Simulation summary

compound	symmetry	case	method	remark	E − E_bulk per atom at 0 K [eV/atom]	excess energy per unit nominal surface area at 0 K [J/m²]
TiAl	No. 123	isolated 0.92 nm thick (111) slab, 4 atomic layers thick, indices refer to the four-atom unit cell	RPBE on rescaled r2SCAN geometries	not checked against measurements	0.347	1.57